Crystal	Space group	Theory	V/N [Å^3/atom]
Ti$_{2}$TaNbCo$_{12}$	No. 139	SevenNet-0 (machine-learned potential)	12